Calculated properties

DFT (PBEsol) gives sodium beryllium arsenide (NaBeAs) (P4/nmm, #129) a mh* (harmonic average over directions) of 0.267 mₑ, a polycrystalline shear modulus in the Voigt-Reuss-Hill approximation of 32.21 GPa, a Hill Young's modulus EH of 78.90 GPa, an elastic stiffness coefficient c11 of 120.9 GPa and an elastic stiffness coefficient c12 of 19.88 GPa.
DFT (PBEsol) predicts that lutetium nickel gallium germanide (Lu3NiGa2Ge3) (P-62m, #189) has a heat of formation of -0.61 eV/atom.
Stillinger-Weber (force field) predicts that wurtzite zinc(II) sulfide (P6_3mc, #186) ((11-20) plane strained biaxially by -1.5%) has a lowest zone-centre optic mode frequency (negative when imaginary) of 94.98 cm^-1.
MACE-MPA-0+D3(BJ) (machine-learned potential) predicts that Ge4RuP4 (P1, #1) has a lowest zone-centre optic mode frequency (negative when imaginary) of 112.0 cm^-1.
TPSS gives VPO5 (vanadium oxyphosphate) (P4/nmm, #129) a conduction-band effective mass of 2.02 mₑ.
SevenNet-l3i5 (machine-learned potential) predicts that the Ni-Ag-Cu compound NiAgCu5 (R3m, #160) ((0001) plane strained biaxially by +2%) has an average volume per atom of 13.0 Å^3/atom.
r2SCAN+rVV10 predicts that nickel aluminum phosphide (Ni12AlP3) (P4/mmm, #123) has a near-Fermi-level density of states (DOS, window half-width ≈ 0.4 eV) of 0.726 states/eV per atom.
PET-OMat-S (machine-learned potential) gives TlKGe2H6 (Pm, #6) a polycrystalline shear modulus in the Voigt-Reuss-Hill approximation of 3.25 GPa, a Hill Young's modulus EH of 8.63 GPa, a Poisson's ratio νH in the Hill approximation of 0.326, an isotropic aggregate VP of 1.870 km/s, an aggregate shear-wave velocity VS of 0.949 km/s and a θD from elastic constants of 120.5 K.
PET-MAD-S 1.6 (machine-learned potential) gives the Nb-Zn-Sn compound NbZn2Sn (P4/mmm, #123) an elastic stiffness coefficient c44 of 63.43 GPa and a Poisson's ratio νH in the Hill approximation of 0.305.
rVV10 gives C12H4F4Cl2O2 (P-1) a heat of formation of -0.48 eV/atom.
DFT (r2SCAN) gives the Pt-Pd-Co compound Pt5PdCo6 (Immm, #71) ((001) plane strained biaxially by +1.6%) an average volume per atom of 13.4 Å^3/atom.
DFT (r2SCAN) predicts that the Nd-In-Ga compound Nd2InGa (P4/mmm, #123) (remark: doubtful) has a near-Fermi-level density of states (DOS, window half-width ≈ 0.2 eV) of 3.895 states/eV per atom and an average vF of 0.836 10⁵ m/s.